Calculated properties

Si5C7 (space group Amm2), at 2 GPa by r²SCAN (remark: doubtful) → electronic density of states near the Fermi level (within about 0.4 eV) 0.158 states/eV per atom
W3VS8 (space group P-6m2), -0.75% biaxial strain in the (0001) plane by LDA → electronic density of states near the Fermi level (within about 0.4 eV) 0.206 states/eV per atom
La<sub>3</sub>Ru<sub>8</sub>B<sub>6</sub> (space group Fmmm, #69) by BLYP → electronic density of states near the Fermi level (within about 0.4 eV) 0.672 states/eV per atom
SnSi<sub>5</sub>C<sub>4</sub>Ge<sub>2</sub> (space group P3m1, #156), +1.5% (10-10) biaxial strain by PBE+D3(BJ) → electronic density of states near the Fermi level (within about 0.4 eV) 0.173 states/eV per atom
Hf<sub>3</sub>NbO<sub>8</sub> (space group Cmmm, #65) by SCAN → electronic density of states near the Fermi level (within about 0.4 eV) 0.409 states/eV per atom
WMo<sub>2</sub>VS<sub>8</sub> (space group Imm2, #44), +2.25% shear, axes [001] and [010] by GGA-PBE → electronic density of states near the Fermi level (within about 0.4 eV) 0.230 states/eV per atom
Hf<sub>2</sub>VRh (space group I4<sub>1</sub>/amd, #141) by LAK → electronic density of states near the Fermi level (within about 0.4 eV) 0.896 states/eV per atom
GaAl3P2N6 (space group P3m1), on the lattice of GaAl3B2N6 by GGA-PBE (remark: doubtful) → electronic density of states near the Fermi level (within about 0.4 eV) 0.164 states/eV per atom